Computed values

the aqueous cleavage of the Si-Si bond of SiH2(SiH3)-SiH3 (a cluster model of silicon) by NH3, 3 further explicit waters, etchant at 1 mol/L, direct path with no adduct / ωB97M-V/C-PCM//B3LYP-D4 (remark: this method missed its lab check; the change with temperature is unreliable) / log10 of the reaction rate per bond in 1/s from the Eyring equation at 80 °C with 1 M etchant -11.1
the gas-phase ion-pair formation e⁻ + CH2=NH → CH2⁺ + NH⁻ + e⁻, parent molecule: methanimine / ωB97M-V//ωB97X-D3(BJ) (remark: not checked against measurements) / thermochemical threshold at 0 K 16.71 eV
Si dangling bond (backed by two N and one O) with added Br near the interface of SiO2 on Si3N4, a-Si3N4 side of interface 2, d = 0.7 Å / r2SCAN (remark: one site in one model; its depth differs with its charge; the site was built around H, so may be tight; a lower structure may be missing; not checked against measurements) / binding energy with respect to atomic Br (positive = exothermic binding) at EF = EV of amorphous Si3N4 2.14 eV
Cu-substituted Mo3Si(110) (Si-terminated, one Si → Cu, site depth 3.2 Å) / r2SCAN+rVV10 on rescaled rev-vdW-DF2 geometries (remark: the same calculation in rev-vdW-DF2 missed its lab check on pure metals) / substitution energy of Cu for Si relative to bulk Cu and bulk Si 1.51 eV
amorphous WO3 with 4.1 OH per nm² (a model of tungsten's native oxide), bis(2,4-dimethylpentadienyl)ruthenium adsorbed, 1.46 nm² cell / transition-state theory on optB88-vdW//r2SCAN+rVV10 (remark: not checked against measurements; one patch of a glass that a learned potential made) / Arrhenius desorption activation energy of the intact molecule at 250 °C 1.20 eV / log10 of the molecular desorption rate constant in s⁻¹ at 150 °C 3.5 / log10 of the molecular desorption rate constant in s⁻¹ at 250 °C 6.3 / log10 of the molecular desorption rate constant in s⁻¹ at 350 °C 8.1 / log10 of the molecular desorption rate constant in s⁻¹ at 450 °C 9.5
gaseous SnMe(OMe), name: methoxo(methyl)tin / binary-encounter-Bethe (BEB) theory on Hartree-Fock orbitals with an ωB97M-V threshold (remark: not checked against measurements) / σ_ion (total, electron impact, 10 eV) 0.437 Å² / σ_ion (total, electron impact, 12 eV) 1.03 Å² / σ_ion (total, electron impact, 15 eV) 2.23 Å² / σ_ion (total, electron impact, 20 eV) 4.80 Å² / σ_ion (total, electron impact, 30 eV) 8.33 Å² / σ_ion (total, electron impact, 50 eV) 11.0 Å²
bare W(110) surface, reaction Mo(PhEt)2 → C16H19Mo* + H* (by C-H scission; Mo(PhEt)2 = bis(ethylbenzene)molybdenum) at a full inhibitor layer of aniline (bound by aniline → C6H6N* + ½ H2; 2.0 per nm²), less one molecule per cell,, 1.48 nm² surface unit cell, gas-phase pressure of 10 Pa / transition-state theory on optB88-vdW//r2SCAN+rVV10 (remark: not checked against measurements; a structure isn't fully relaxed; assumes that the H is carried off; with estimated vibrations) / log10 of the net turnover frequency in s⁻¹ at 150 °C, neglecting competing reactions 4.2 / log10 of the net turnover frequency in s⁻¹ at 250 °C, neglecting competing reactions 4.1 / log10 of the net turnover frequency in s⁻¹ at 350 °C, neglecting competing reactions 4.1
a shorted capacitor of tetragonal (P4mm) BaTiO3 (001) between SrO-ended SrRuO3(001) electrodes, 25 cation planes thick, ending in TiO2, cubic perovskite SrRuO3 strained to fit the film, abrupt single-domain model / PBEsol on r2SCAN+rVV10 geometries (remark: the same calculation in r2SCAN+rVV10 missed its lab check; a band edge is near the Fermi level in r2SCAN+rVV10, so carriers may spill into the film; includes any change in the interface's bonding) / electron barrier with polarization pointing away from the electrode minus that with it pointing toward the electrode 0.81 eV
one Ti atom on defect-free freestanding single-layer 1T-PtSe2 / RPBE on r2SCAN+rVV10 geometries (remark: the same calculation in r2SCAN+rVV10 missed its lab check; may not be converged) / penetration transition-state energy vs. free atom -3.65 eV
SiClI3 adsorbed on Si-terminated CoSi2(111) / r2SCAN+rVV10//rev-vdW-DF2 (remark: the same calculation in rev-vdW-DF2 missed its lab check on binding energies) / G_ads (harmonic), 10 Pa, 200 °C 0.67 eV / G_ads (harmonic), 10 Pa, 300 °C 0.94 eV / G_ads (harmonic), 10 Pa, 400 °C 1.21 eV
m-hafnia, Rh substitutional on Hf, charge -3, atom: Hf with 7 O at 2.06 to 2.31 Å and 1 Rh at 2.70 Å, 2.7 Å from the defect / PBEsol ΔSCF on r2SCAN geometries (remark: such values missed their lab check, which had only other elements; the frozen core may make Hf's shifts 10 to 20% too large) / Hf 4f binding energy shift with respect to the pristine bulk -0.97 eV
dissociative electron attachment to gas-phase MoO2(OH)2 yielding O⁻ and MoO(OH)2 / ωB97M-V//ωB97X-D3(BJ) (remark: not checked against measurements; unsure, as CCSD(T) disagrees; a ground state's spin is unsure) / thermochemical threshold at 0 K 4.81 eV